DFT results

| crystal | space group | system | theory | remark | result |
|---|---|---|---|---|---|
| wurtzite aluminum nitride | - | B on the N site (BN) | HSE06 | the host's gap may be too narrow | (-/2-) level relative to the valence band maximum 3.60 eV; (-/2-) level's depth below the conduction band minimum 2.00 eV |
| the gas-phase reaction Ru(C2H5)Cp(CO)2 + Si(OH)(NH2)3 → Ru(OSi(NH2)3)(C2H5)(CO)2 + CpH | - | second reactant: a molecular model of a silanol on nitride; surface modeled: silicon nitride | ωB97M-V//ωB97X-D3(BJ) | not checked against measurements; the saddle lies below the separated products; another of the model's groups binds in the highest saddle, which may lie too low; part of the path wasn't followed, so the barrier may be higher | activation enthalpy ΔH‡ at 298 K for the singlet pathway from isolated reactants 78.8 kJ mol⁻¹ |
| gas-phase reaction TeMe(NiPr2) → TeMe + NiPr2 | - | - | PBE0-D3(BJ) | - | initial-state Te-N bond length for the ligand that is lost 2.018 Å; cumulative Wiberg-Mayer bond order of the leaving ligand to the remaining fragment 0.90; relaxed force constant (1/compliance constant) of the scissile bond 247 N/m; sum of Bader atomic charges over the leaving ligand in the reactant -0.44 e; vertical bond dissociation energy, electronic energy only 217 kJ mol⁻¹ |
| the reaction HCOOH* → HCOO* + H* on Rh(111) precovered with 6.0 Cl per nm² | - | 1.01 nm² cell | rev-vdW-DF2 | this method missed its lab check on clean surfaces' barriers; any barrier to entering the layer is left out | apparent activation barrier, referenced to the gas-phase reactant -0.15 eV |
| amorphous oxide of In and Ga in the atomic ratio 1:5 | - | O atom (bonded to 3 Ga; 3.64 Å from the defect) at interstitial H (charge +1; as a hydroxyl; nearest metals Ga at 2.3 Å, Ga at 2.4 Å, Ga at 2.5 Å, In at 3.1 Å and In at 3.2 Å) | r2SCAN | not checked against measurements; a learned potential made the glass; without the cell's charged background, about 0.2 eV higher per unit of positive charge; with the core hole its sign may differ | initial-state chemical shift of the O 1s binding energy from its mean in the defect-free film 0.11 eV; initial-state ΔBE(O 1s) vs. the same atom without the defect 0.22 eV |
| 4H-silicon carbide | P6_3mc, no. 186 | Fe on the Si site (FeSi), 4H polytype, charge -1, spin 5/2, on the hexagonal site of Si, about C3v symmetry, nucleus: C with 3 Si at 1.84 to 1.85 Å and 1 Fe at 2.01 Å, 2.01 Å from the atom with the most spin | r2SCAN on HSE06 geometries | in a test radical the isotropic part was over 25% off the all-electron value | ¹³C isotropic hyperfine parameter a_iso 6.34 MHz; b(¹³C) (where A∥ = a + 2b) 2.67 MHz |
| gaseous [ZnCl(SH)]2 | - | - | PBE0-D3(BJ) | - | dipole moment of the molecule, μ 1.21 D; ε_HOMO -8.24 eV; computed HOMO–LUMO gap 6.55 eV; zero-point energy (ZPE) 58.8 kJ mol⁻¹; S° at T = 298 K 435 J/(mol K); harmonic wavenumber of the strongest infrared band 415 cm^-1 |
| N on O's site in amorphous InGaZnO4 | - | at an O site originally bonded to Zn at 1.92 Å, Zn at 1.95 Å, In at 2.09 Å, Zn at 2.22 Å | HISS | a learned potential made the glass; not checked against measurements, and a related check on crystals missed; one site in one model | (+/-) level's depth below the conduction band minimum 1.15 eV; (+/-) level relative to the valence band maximum 2.31 eV |